Simulation summary

Cu occupying a Ni site at the coincidence-site-lattice Σ5 (210)[001] symmetric tilt boundary in fluorite NiSi2 (solute on the Ni site 1.4 Å away from the interface plane, boundary area of 1.30 nm² per solute atom) was studied in r2SCAN (remark: not checked against measurements), where its segregation energy E_seg (zero: solute substituting in bulk NiSi2, negative: bound) equals -1.27 eV.
Si substituting for Ni at the coincidence interface of Si-terminated NiSi2(111) with N-terminated TiN(111) (one antisite atom per 0.88 nm², matched at 7:12 surface cells, rotated by 10.9°, TiN strained by -2.8% and -2.8%) was studied in PBEsol (remark: not checked against measurements; an idealized interface, with no sites tried inside the TiN), where its minimum segregation energy over all sites, relative to a substitutional site in bulk NiSi2 (negative if bound) equals -1.52 eV.